We ran r²SCAN+rVV10 on TiBr4 on clean α-Al2O3(0001) (molecularly adsorbed at 0.73 per nm²) (remark: partly dissociated, with a bond stretched by over 18%) and found that its shortest bond from adsorbate Br to surface Al is 2.38 Å, its shortest bond from adsorbate Ti to surface O is 1.97 Å and its largest change in Br-Ti bond length on adsorption is 0.502 Å.

When a Ga atom (neighbours O at 1.86, 1.88, 2.05 and 2.15 Å; H at 1.64 Å; nearest metal Ga at 3.07 Å; 1.64 Å from the defect) at an O vacancy holding one H (charge +1; as H on metal; the missing O was bonded to 3 Ga; nearest metals Ga at 1.8 Å, Ga at 1.8 Å, Ga at 2.6 Å, Ga at 3.1 Å and Ga at 3.4 Å) in amorphous Ga2O3 (a-Ga2O3) is calculated with r²SCAN (remark: not checked against measurements; a learned potential made the glass; without the cell's charged background, about 0.2 eV higher per unit of positive charge; with the core hole its sign may differ), the initial-state Ga 1s binding-energy shift (relative to its element's mean in the defect-free film) is 0.84 eV and the initial-state Ga 1s binding-energy shift (relative to the same atom without the defect) is 0.42 eV.

When water attack on the SiN_x model cluster Si(NH2)3-N(SiH3)2 in the aqueous phase with rupture of the Si–N bond (extra explicit H2O: 3, medium: pure water, mechanism: associative) is calculated with DLPNO-CCSD(T)/CBS//B3LYP-D4 plus ωB97M-V/SMD solvation (remark: this method missed its lab check; probably overstates the barrier, as another protonated group would leave first; ωB97M-V's Si-N barriers are far below those from measured etch rates), the Gibbs energy barrier at 25 °C (largest rise from the reactants or any minimum reached first, even off the path) is 100.0 kJ/mol and the log10 of the Eyring rate per bond in s⁻¹ (25 °C, in pure water) is -4.7.

We ran B2GP-PLYP-D3(BJ)//ωB97X-D3(BJ) on the gas-phase ion-pair formation e⁻ + CrCl2 → CrCl⁺ + Cl⁻ + e⁻ (remark: not checked against measurements) and found that its thermochemical threshold energy at 0 K is 8.49 eV.

When polar orthorhombic (Pca21) ZrO2 with Ba on 6.25% of the cation sites and compensating vacancies on 3.12% of the O sites (fully relaxed, single Zr30Ba2O62 SQS) is calculated with LDA (remark: not checked against measurements), the theoretical band gap (counting any defect levels) is 3.62 eV.

When the reactant complex of the gas-phase abstraction Ir(EtCp)(cod) + OH → Ir(cyclo[CH2CH2CHCHCH2CHCHCH])(EtCp) + H2O (doublet; cod: 1,5-cyclooctadiene) is calculated with PW6B95-D3(BJ)//ωB97X-D3(BJ) (remark: not checked against measurements), the enthalpy at 298 K relative to the separated reactants is -62.0 kJ/mol.

We ran ωB97M-V//ωB97X-D3(BJ) on the homogeneous gas reaction SiH3N(CH3)2 + Cl → SiH2N(CH3)2 + HCl (abstraction by Cl) and found that its reaction enthalpy at 298 K is -56.4 kJ/mol, its Gibbs energy of reaction at 100 °C and 1 bar is -64.8 kJ/mol, its Gibbs energy of reaction at 200 °C and 1 bar is -67.2 kJ/mol, its Gibbs energy of reaction at 300 °C and 1 bar is -69.6 kJ/mol and its Gibbs energy of reaction at 400 °C and 1 bar is -72.0 kJ/mol.

We ran LAK on r²SCAN geometries on an O atom (bonded to 2 In and 1 Ga; 3.56 Å from the defect) at an O vacancy (charge +2; the missing O was bonded to 2 In, 1 Ga and 1 Zn; nearest metals Ga at 2.1 Å, Zn at 2.4 Å, In at 2.4 Å, In at 2.6 Å and Ga at 3.2 Å) in amorphous In-Ga-Zn-O (In:Ga:Zn = 2:1:2) (remark: such values missed their lab check; a learned potential made the glass) and found that its quadrupole coupling C_Q of ¹⁷O is 5.79 MHz.

We ran r²SCAN on an O atom (bonded to 2 In and 2 Ga at 1.88 to 2.37 Å) in In-Ga-O in the amorphous phase (In:Ga at. ratio 1:1) (pristine, quenched model 3) (remark: such values missed their lab check; a learned potential made the glass) and found that its quadrupole coupling C_Q of ¹⁷O is -2.29 MHz and its field-gradient asymmetry η is 0.87.

We ran RPBE on rescaled r²SCAN geometries on an isolated [0001] nanowire with a diameter of 0.65 nm, made of NbSi2 (space group P6222) (wire stoichiometry Nb5Si10, 15 atoms in the 1D unit cell) (remark: not checked against measurements; partly reconstructed from the ideal cut) and found that its excess energy over the bulk crystal (0 K) is 0.971 eV/atom and its excess energy per nominal surface area (0 K) is 1.70 J/m².

When an ordered monolayer of the carboxylic acid C5H10O2 (R-COOH → RCOO* + ½ H2, R = butyl) on bare (111)-oriented copper surface (3.64 molecules per square nanometre, with 1 in the computational cell) is calculated with r²SCAN+rVV10 on rev-vdW-DF2 geometries (remark: this kind of calculation missed its lab check; such changes were mostly too negative), the change in work function on coating is -0.98 eV.

We ran scalar-relativistic r²SCAN on a single gas-phase pair of neutral Cr and Se atoms (zero of energy at infinitely separated atoms, lowest electronic state obtained) (remark: not checked against measurements) and found that its interaction energy (0.6 Å apart) is 746.0 eV, its interaction energy (0.7 Å apart) is 453.0 eV, its interaction energy (0.8 Å apart) is 281.5 eV, its interaction energy (0.9 Å apart) is 175.2 eV, its interaction energy (1 Å apart) is 109.6 eV and its interaction energy (1.1 Å apart) is 69.06 eV.